## Ag2PbTe3 (space group Cmc21)
DFT (PBEsol) results
crystallographic density Dx: 6.669 g/cm3
average nearest-neighbor distance ⟨dNN⟩: 2.753 Å
a-axis length: 13.66 Å
b lattice parameter: 7.777 Å
c-axis lattice parameter: 7.554 Å
average Pb-site bond length (4 nearest neighbors): 2.937 Å

## HfWMn4 (space group P-3m1, No. 164)
r2SCAN meta-GGA results
crystallographic density Dx: 12.50 g/cm3
average nearest-neighbor distance ⟨dNN⟩: 2.476 Å
a-axis length: 4.757 Å
c-axis lattice parameter: 7.893 Å
average Hf-site bond length (16 nearest neighbors): 2.860 Å